Computed values

| compound | system | theory | remark | result |
|---|---|---|---|---|
| gaseous MoF2(NH2) | name: amidodifluoromolybdenum | r2SCAN-D4//ωB97X-D3(BJ) | not checked against measurements; a ground state's spin is unsure | EA (adiabatic) 0.65 eV; VDE of the anion 0.68 eV |
| SiH$_{2}$I(ads) on NiSi$_{2}$(111) with Si termination | - | rev-vdW-DF2 | this method missed its lab check | formation energy (gas-phase references: SiH$_{4}$, HI, H$_{2}$) -1.57 eV |